BiO<sub>4</sub>Ta (Cmc2<sub>1</sub>) by HSE06@PBE -> computed band gap 4.00 eV; vs experimental value: BiO4Ta (phase not stated): band gap 2.7 eV